According to PET-MAD-S 1.6 (machine-learned potential), KNaNiF₆ [F4̄3m, cubic] (remark: doubtful: the cell and its end members may not have kept one structure) has an energy of mixing from K2NiF6 and Na2NiF6 in the Fm-3m structure of 12.83 meV/atom.